formula; symmetry; case; functional; remark; result
gas-phase ion-pair formation e⁻ + GaBr3(OMe2) → GaBr2(OMe2)⁺ + Br⁻ + e⁻; -; -; PBE0-D3(BJ)//ωB97X-D3(BJ); not checked against measurements; E_th (thermochemical, 0 K) 6.95 eV
gas-phase abstraction reaction of MoOCl3 with SiH3 to give MoOCl2 and SiH3Cl; -; -; CCSD(T)//ωB97X-D3(BJ); the same calculation in ωB97M-V missed its lab check on transition metals' reaction enthalpies; enthalpy change from reactants to products at 298 K -134.7 kJ/mol
a-In–Ga–Zn–O with cation ratio In:Ga:Zn = 2:1:1; -; "Ga atom (bonded to 4 O; 3.45 Å from the defect) at interstitial H (charge -1; as a hydroxyl; nearest metals In at 2.8 Å, In at 2.8 Å, In at 2.9 Å, In at 3.0 Å and In at 3.1 Å)"; r2SCAN meta-GGA; "not checked against measurements; a learned potential made the glass; it may ionize in a larger cell; metals trap two of the electrons, and in HSE06 such forms are almost never as stable as charge +1; includes a lasting rearrangement of the glass; without the cell's charged background, about 0.2 eV higher per unit of positive charge; with the core hole its sign may differ"; "Ga 1s binding energy shift without final-state effects, relative to the Ga average in the defect-free film 0.16 eV; Ga 1s binding energy shift without final-state effects, relative to the same atom in the absence of the defect 0.03 eV"
ZrCp(NMe2)3 adsorbed on amorphous SiO2 with 4.1 OH per nm²; -; coverage 0.69 per nm², reacted: ZrC11H24N3 (with H from the surface, on O); HSE06-D3//r2SCAN+rVV10; "the same calculation in r2SCAN+rVV10 missed its lab check; one small patch, and a learned potential made the glass; the surface is metastable, as it has a lower form; other products may be lower"; reaction energy for chemisorption from the gas, with reaction at the surface (negative = exothermic) -2.23 eV
reaction TeCl(NH2)(g) + e⁻ → TeCl(g) + NH2⁺(g) + 2e⁻; -; -; B2GP-PLYP-D3(BJ)//ωB97X-D3(BJ); not checked against measurements; E_th (thermochemical, 0 K) 13.39 eV
Ga2O3 with an amorphous structure; -; Ga atom (bonded to 4 O at 1.87 to 1.91 Å), non-defective cell, melt-quench realization 4; HSE06 on r2SCAN geometries; "such values missed their lab check; a learned potential made the glass"; nuclear quadrupole coupling constant C_Q of ⁷¹Ga -18.3 MHz
H⁻ production by DEA to gas-phase PH(NH2) with P(NH2) as the neutral fragment; -; -; B2GP-PLYP-D3(BJ)//ωB97X-D3(BJ); "not checked against measurements; a structure keeps a stray imaginary mode; a ground state's spin is unsure"; E_th (thermochemical, 0 K) 2.64 eV
Si(100)-(2×1):Cl with Cl–Si–Si–Cl dimers; -; N atom (bonded to 2 C, and to Si of the surface) of intact adsorbed imidazole, adsorption density 0.85 nm⁻²; r2SCAN ΔSCF on r2SCAN+rVV10 geometries; "not checked against measurements; a bond of the surface opens"; "core-level N 1s binding-energy shift (relative to N bonded to 2 C in gaseous imidazole) 1.98 eV; initial-state part of the N 1s shift (relative to N bonded to 2 C in gaseous imidazole) 4.17 eV; final-state (screening) part of the N 1s shift (relative to N bonded to 2 C in gaseous imidazole) -2.19 eV"
Mo(110) surface covered by half a monolayer of oxygen on triply coordinated sites in a (2×1) pattern; -; reaction Mo(CO)6 → Mo(CO)5* + CO*, 1.12 nm² periodic slab model; r2SCAN+rVV10; not checked against measurements; ΔE_rxn (separated reactants → adsorbed products) -1.22 eV
protonolysis reaction AlF3(g) + HCOOH(g) → Al(HCOO)F2(g) + HF(g); -; -; transition-state theory with Eckart tunneling on r2SCAN-D4//ωB97X-D3(BJ); "the same calculation in ωB97M-V missed its lab check on rates; overstated, as the saddle lies below the reactants; the pair may be trapped as a complex"; "log10 of the high-pressure-limit rate constant (cm³ molecule⁻¹ s⁻¹) at 100 °C -9.4; log10 of the high-pressure-limit rate constant (cm³ molecule⁻¹ s⁻¹) at 200 °C -9.4; log10 of the high-pressure-limit rate constant (cm³ molecule⁻¹ s⁻¹) at 300 °C -9.7; log10 of the high-pressure-limit rate constant (cm³ molecule⁻¹ s⁻¹) at 400 °C -10.1"
bilayer of WSSe (S-W-Se from the bottom) on MoSSe (Se-Mo-S from the bottom) in AbA CbC stacking; -; stacking notation starts at the bottom, capitals mark anions, common in-plane lattice imposed on the layers; HSE06-D3(BJ) on r2SCAN+rVV10 geometries; "not checked against measurements; sensitive to the layer spacing, which this method didn't relax"; total energy relative to the AbA BaB configuration 9.63 meV per unit cell
bare Cu(111); -; "reaction Ta(NMe2)5 → Ta(NMe2)4* + NMe2* (Ta(NMe2)5 = pentakis(dimethylamido)tantalum) at a full inhibitor layer of acetylacetone (enol) (bound by Hacac → C5H7O2* + ½ H2; 2.7 per nm²), 1.48 nm² cell, gas at 10 Pa"; transition-state theory on rev-vdW-DF2//r2SCAN+rVV10; "not checked against measurements; a product has no bond to the surface, and might desorb; an unconfirmed saddle; the inhibitors move aside, over an unknown barrier; the product can fall back, so it assumes a further step that takes 1 s; with estimated vibrations"; "log10 of the net rate per site in s⁻¹ at 150 °C, ignoring competing reactions -28.7; log10 of the net rate per site in s⁻¹ at 250 °C, ignoring competing reactions -26.1; log10 of the net rate per site in s⁻¹ at 350 °C, ignoring competing reactions -24.3"
gas-phase dissociative ionization e⁻ + GaMeCl → GaMe⁺ + Cl + 2 e⁻; -; -; B2GP-PLYP-D3(BJ)//ωB97X-D3(BJ); not checked against measurements; E_th (thermochemical, 0 K) 10.69 eV
NbH3⁻ + H dissociation channel of electron attachment to an isolated NbH4 molecule; -; -; ωB97M-V//ωB97X-D3(BJ); not checked against measurements; E_th (thermochemical, 0 K) 1.41 eV
Rh (rhodium); Fm-3m; relaxed [111] tensile loading at a fixed hydrostatic pressure of −2 GPa, stress and strain measured from equilibrium at that pressure; r2SCAN meta-GGA; "run without spin, though a magnetic state lies lower at the highest stress; past the first instability in r2SCAN"; "smallest rhodium–rhodium separation at maximum stress between atoms that were neighbours at zero strain 2.62 angstrom; d_max(Rh–Rh) at peak stress over the neighbour pairs of the undeformed lattice 3.04 angstrom"
gas-phase dissociation TiMeCl3⁻ → TiCl3⁻ + CH3; -; -; ωB97M-V//ωB97X-D3(BJ); "not checked against measurements; unsure, as CCSD(T) disagrees"; dissociation energy D_0 2.39 eV